| crystal | space group | case | functional | remark | result |
|---|---|---|---|---|---|
| AgAl3P2Se2 | P-4m2 | - | r²SCAN | doubtful | hole effective mass mh* harmonically averaged over directions 0.587 m_e |
| AuGaCl4 | P-1 | - | SCAN+rVV10 | doubtful | hole effective mass mh* harmonically averaged over directions 3.926 m_e |
| In2SSe2 | R3m | - | r2SCAN-L | - | hole effective mass mh* harmonically averaged over directions 0.760 m_e |
| RaCaScPO6 | F-43m | at the lattice parameters of RaCaScSbO6 | MVS | doubtful | hole effective mass mh* harmonically averaged over directions 1.589 m_e |
| Sc2SnTeSe4 | P1 | - | OFR2 | - | hole effective mass mh* harmonically averaged over directions 1.026 m_e |
| HgI | I4/mmm | 1 GPa | BEEF-vdW | - | hole effective mass mh* harmonically averaged over directions 0.665 m_e |
| RbTlAg2Te2 | P-3m1 | - | r²SCAN | - | hole effective mass mh* harmonically averaged over directions 0.428 m_e |
| BaPb2Ta2O8 | R3m | - | r²SCAN | - | hole effective mass mh* harmonically averaged over directions 1.228 m_e |
| NaLiH2S2 | Pm | - | SCAN | doubtful | hole effective mass mh* harmonically averaged over directions 1.055 m_e |
| C12H4F4Cl2O2 | P-1 | - | r2SCAN+D3(BJ) | - | hole effective mass mh* harmonically averaged over directions 2.222 m_e; polycrystalline shear modulus in the Voigt-Reuss-Hill approximation 3.55 GPa; polycrystalline Young's modulus (Hill) 9.59 GPa; Poisson's ratio (Voigt–Reuss–Hill average) 0.349 |
| PbCdSTe | R3m | - | SCAN | - | hole effective mass mh* harmonically averaged over directions 0.339 m_e |
| CaPb2S3 | P-3m1 | - | r2SCAN+SOC | - | hole effective mass mh* harmonically averaged over directions 0.231 m_e |